reaction SbOF3(g) + e⁻ → SbF3⁻(g) + O(g) by CCSD(T)//ωB97X-D3(BJ) (remark: not checked against measurements) => minimum energy thermochemically required for the reaction at 0 K 1.23 eV
gas-phase dissociative ionization e⁻ + AlCl2(OMe) → AlCl2⁺ + OCH3 + 2 e⁻ by CCSD(T)//ωB97X-D3(BJ) (remark: not checked against measurements) => minimum energy thermochemically required for the reaction at 0 K 12.75 eV
O⁻ + SiBr2⁺ ion-pair channel of gas-phase SiOBr2 under electron impact by PBE0-D3(BJ)//ωB97X-D3(BJ) (remark: not checked against measurements) => minimum energy thermochemically required for the reaction at 0 K 13.05 eV
gas-phase DEA channel La(OH)2 + e⁻ → La(OH) + OH⁻ by r2SCAN-D4//ωB97X-D3(BJ) (remark: not checked against measurements) => minimum energy thermochemically required for the reaction at 0 K 3.50 eV
dissociative ionization of gaseous AlO2 into AlO + O⁺ + 2 e⁻ by electron impact by CCSD(T)//ωB97X-D3(BJ) (remark: not checked against measurements) => minimum energy thermochemically required for the reaction at 0 K 17.30 eV
the gas-phase dissociative electron attachment e⁻ + Ti(C5Me5)(OMe)2 → Ti(C5Me5)(OMe) + OCH3⁻ by B2GP-PLYP-D3(BJ)//ωB97X-D3(BJ) (remark: not checked against measurements) => minimum energy thermochemically required for the reaction at 0 K 3.08 eV
dissociative ionization of gaseous CrOBr into CrBr + O⁺ + 2 e⁻ by electron impact by CCSD(T)//ωB97X-D3(BJ) (remark: not checked against measurements; a large triples correction) => minimum energy thermochemically required for the reaction at 0 K 18.64 eV
gas-phase dissociative ionization e⁻ + Sb(SiMe3) → Sb⁺ + SiMe3 + 2 e⁻ by PBE0-D3(BJ)//ωB97X-D3(BJ) (remark: not checked against measurements; an atom's spin-orbit lowering may be too small) => minimum energy thermochemically required for the reaction at 0 K 11.08 eV
gas-phase dissociative electron attachment e⁻ + CH2=CMeCOOMe → CH3C(CH2)C(O)OCH2 + H⁻, parent molecule: methyl methacrylate by CCSD(T)//ωB97X-D3(BJ) (remark: not checked against measurements; a structure keeps a stray imaginary mode) => minimum energy thermochemically required for the reaction at 0 K 3.49 eV
gas-phase dissociative electron attachment e⁻ + Ir(MeCp)(chd) → Ir(chd)⁻ + MeCp, chd: 1,3-cyclohexadiene by B2GP-PLYP-D3(BJ)//ωB97X-D3(BJ) (remark: not checked against measurements) => minimum energy thermochemically required for the reaction at 0 K 5.08 eV
formation of the PH(SiH3)⁺/H⁻ ion pair (cation rearranged) in electron collisions with free PH2(SiH3) molecules by ωB97M-V//ωB97X-D3(BJ) (remark: not checked against measurements) => minimum energy thermochemically required for the reaction at 0 K 10.35 eV
gas-phase dissociative electron attachment e⁻ + GaMe2(SiH3) → GaMe2 + SiH3⁻ by ωB97M-V//ωB97X-D3(BJ) (remark: not checked against measurements) => minimum energy thermochemically required for the reaction at 0 K 1.52 eV
H⁻ + GeH(OH2)⁺ ion-pair channel of gas-phase GeH2(OH2) under electron impact by ωB97M-V//ωB97X-D3(BJ) (remark: not checked against measurements) => minimum energy thermochemically required for the reaction at 0 K 8.59 eV
H⁻ + CH3CHCF3⁺ ion-pair channel of gas-phase CF3CH2CH3 under electron impact, parent molecule: 1,1,1-trifluoropropane by CCSD(T)//ωB97X-D3(BJ) (remark: not checked against measurements) => minimum energy thermochemically required for the reaction at 0 K 12.43 eV
reaction TaI3(g) + e⁻ → TaI2⁻(g) + I(g) by r2SCAN-D4//ωB97X-D3(BJ) (remark: not checked against measurements; includes a large, rough spin-orbit shift; a ground state's spin is unsure) => minimum energy thermochemically required for the reaction at 0 K 1.88 eV
gas-phase dissociative electron attachment e⁻ + Mg(iPr)Cl → MgCl + iPr⁻ by ωB97M-V//ωB97X-D3(BJ) (remark: not checked against measurements) => minimum energy thermochemically required for the reaction at 0 K 2.53 eV
dissociative ionization of gaseous SiF2Cl2 into SiFCl2 + F⁺ + 2 e⁻ by electron impact by CCSD(T)//ωB97X-D3(BJ) (remark: not checked against measurements) => minimum energy thermochemically required for the reaction at 0 K 24.16 eV
the gas-phase dissociative electron attachment e⁻ + SiHFClI → SiHFCl⁻ + I by PBE0-D3(BJ)//ωB97X-D3(BJ) (remark: not checked against measurements) => minimum energy thermochemically required for the reaction at 0 K 1.27 eV
SnBr⁺ + Br + 2e⁻ channel in electron ionization of gaseous SnBr2 by PBE0-D3(BJ)//ωB97X-D3(BJ) (remark: not checked against measurements) => minimum energy thermochemically required for the reaction at 0 K 10.48 eV
Cl⁻ + SiI2⁺ ion-pair channel of gas-phase SiClI2 under electron impact by PBE0-D3(BJ)//ωB97X-D3(BJ) (remark: not checked against measurements) => minimum energy thermochemically required for the reaction at 0 K 8.14 eV
CoBr(CO)⁻ + CO channel of dissociative attachment to CoBr(CO)2 in the gas phase by B2GP-PLYP-D3(BJ)//ωB97X-D3(BJ) (remark: not checked against measurements) => minimum energy thermochemically required for the reaction at 0 K -0.35 eV
gas-phase dissociative electron attachment e⁻ + GeCl2(OtBu) → GeCl(OtBu) + Cl⁻ by ωB97M-V//ωB97X-D3(BJ) (remark: not checked against measurements) => minimum energy thermochemically required for the reaction at 0 K -1.74 eV
gas-phase dissociative electron attachment e⁻ + SnCl3(OMe) → SnCl3⁻ + OCH3 by PBE0-D3(BJ)//ωB97X-D3(BJ) (remark: not checked against measurements) => minimum energy thermochemically required for the reaction at 0 K -1.17 eV
gas-phase dissociative ionization e⁻ + WO2(NMe2)2 → WO(NMe2)2⁺ + O + 2 e⁻ by r2SCAN-D4//ωB97X-D3(BJ) (remark: not checked against measurements) => minimum energy thermochemically required for the reaction at 0 K 13.56 eV
gas-phase dissociative electron attachment e⁻ + Rh(CO)(PMe3) → Rh(PMe3)⁻ + CO by ωB97M-V//ωB97X-D3(BJ) (remark: not checked against measurements) => minimum energy thermochemically required for the reaction at 0 K 1.65 eV
Cl⁻ + Se(NCO)⁺ ion-pair channel of gas-phase SeCl(NCO) under electron impact by ωB97M-V//ωB97X-D3(BJ) (remark: not checked against measurements) => minimum energy thermochemically required for the reaction at 0 K 7.93 eV
gas-phase dissociative ionization e⁻ + PMe2(NEt2) → PMe2 + NEt2⁺ (rearranged) + 2 e⁻ by PBE0-D3(BJ)//ωB97X-D3(BJ) (remark: not checked against measurements) => minimum energy thermochemically required for the reaction at 0 K 7.93 eV
gas-phase dissociative ionization e⁻ + SbMe2 → SbMe + CH3⁺ + 2 e⁻ by PBE0-D3(BJ)//ωB97X-D3(BJ) (remark: not checked against measurements) => minimum energy thermochemically required for the reaction at 0 K 12.25 eV
gas-phase dissociative electron attachment e⁻ + InEtCl2 → InCl2⁻ + C2H5 by CCSD(T)//ωB97X-D3(BJ) (remark: not checked against measurements) => minimum energy thermochemically required for the reaction at 0 K -0.82 eV
gas-phase dissociative ionization e⁻ + HfCpH → HfCp + H⁺ + 2 e⁻ by B2GP-PLYP-D3(BJ)//ωB97X-D3(BJ) (remark: not checked against measurements; a ground state's spin is unsure; a structure keeps a stray imaginary mode; spin-contaminated) => minimum energy thermochemically required for the reaction at 0 K 16.61 eV
gas-phase dissociative electron attachment e⁻ + Hf(NMe2) → Hf + NMe2⁻ by PBE0-D3(BJ)//ωB97X-D3(BJ) (remark: not checked against measurements; an atom's spin-orbit lowering may be too small) => minimum energy thermochemically required for the reaction at 0 K 3.48 eV
the gas-phase dissociative ionization e⁻ + GeCl(NH2)2 → GeCl(NH2)⁺ + NH2 + 2 e⁻ by ωB97M-V//ωB97X-D3(BJ) (remark: not checked against measurements) => minimum energy thermochemically required for the reaction at 0 K 10.89 eV